Calculated properties

Crystal	Symmetry	Case	Theory	Remark	Defect formation energy [eV]
ordered KTa₀.₇₅Nb₀.₂₅O₃	Im3̄m	neutral potassium vacancy (V_K), 40-atom supercell, referenced to the pure elements	vdW-DF-C09	doubtful: it includes the strain energy of another functional's geometry	5.11
ordered AlP₀.₂₅As₀.₇₅	Pm	neutral phosphorus vacancy (V_P), 32-atom supercell, referenced to the pure elements	DFT (PBEsol)	-	4.09
HfAuAl	P6̄m2	neutral aluminum vacancy (V_Al), 36-atom supercell, referenced to the pure elements	DFT (PBEsol)	-	2.58
pyrope (Mg₃Al₂Si₃O₁₂)	-	neutral oxygen vacancy (V_O), 80-atom supercell, referenced to the pure elements	MACE-MPA-0 (machine-learned potential)	-	6.11
YAuIn	P31m	neutral Au-on-In antisite, 27-atom cell, from the pure elements	hybrid DFT (HSE06)	doubtful: it includes the strain energy of another functional's geometry	0.13
Zr₅Sn₃S	P6₃/mcm	neutral zirconium vacancy (V_Zr) (8-fold site), 36-atom supercell, referenced to the pure elements	DFT (PBEsol)	-	2.79
Ti₂Cu₃Al	P6₃/mmc	neutral aluminum antisite on the titanium site (Al_Ti), 36-atom supercell, referenced to the pure elements	SOGGA	doubtful: it includes the strain energy of another functional's geometry	-0.23
ordered In₀.₇₅Al₀.₂₅P₀.₇₅As₀.₂₅	Cm	neutral interstitial fluorine (Fᵢ), 32-atom supercell, referenced to the pure elements	r2SCAN+D3(BJ)-ATM	doubtful: it includes the strain energy of another functional's geometry	-2.47
IrPt₃Ge₄	Pm	neutral platinum vacancy (V_Pt) (site 2 of 3), 32-atom supercell, referenced to the pure elements	hybrid DFT (HSE06)	doubtful: it includes the strain energy of another functional's geometry	1.88
ordered Hg₀.₅Zn₀.₅Te	C222	neutral tellurium antisite on the zinc site (Te_Zn) (site 2 of 2), 24-atom supercell, referenced to the pure elements	N12	doubtful: it includes the strain energy of another functional's geometry	2.16
LaNiRuGe2	I-4m2	neutral Ru-on-Ge antisite, 25-atom cell, from the pure elements	PET-OMAD-S (machine-learned potential)	-	1.93
Pd₅CuSn₂	Pbam	neutral tin antisite on the palladium site (Sn_Pd) (site 2 of 3), 32-atom supercell, referenced to the pure elements	DFT-LDA	doubtful: it includes the strain energy of another functional's geometry	0.96